DFT results

According to r²SCAN, Mg6RhBi2 [P-62m] has an imaginary part of the interband dielectric function at 3 eV of 14 and an imaginary part of the interband dielectric function at 5 eV of 6.1.

According to r²SCAN, CaThGa3 [Cmcm] has an imaginary part of the interband dielectric function at 0.5 eV of 21, an imaginary part of the interband dielectric function at 0.75 eV of 31, an imaginary part of the interband dielectric function at 1 eV of 29, an imaginary part of the interband dielectric function at 1.25 eV of 24, an imaginary part of the interband dielectric function at 1.5 eV of 27 and an imaginary part of the interband dielectric function at 2 eV of 21.

At the r²SCAN+rVV10 level, Sn6As2TeSe3 [C2/m] shows an imaginary part of the interband dielectric function at 3 eV of 19 and an imaginary part of the interband dielectric function at 5 eV of 3.5.

At the r²SCAN level, La2Pt4In5 [Fmmm] shows an imaginary part of the interband dielectric function at 0.5 eV of 67, an imaginary part of the interband dielectric function at 0.75 eV of 48, an imaginary part of the interband dielectric function at 1 eV of 36, an imaginary part of the interband dielectric function at 1.25 eV of 23, an imaginary part of the interband dielectric function at 1.5 eV of 19 and an imaginary part of the interband dielectric function at 2 eV of 17.